| Compound | Space group | System | Theory | net magnetization [μB/atom] |
|---|---|---|---|---|
| CuFeSe2 | P3m1 | (0001) in-plane biaxial strain of +0.75% | LDA | 0.92 |
| BaVO2S | Pmm2 | +2.25% strain along the [010] axis, no transverse cell relaxation | rev-vdW-DF2 | 0.17 |
| RbSrFe4As4 | C2/m | - | GGA-PBE | 0.18 |
| VBiO2F2 | C2/c | - | r²SCAN | 0.00 |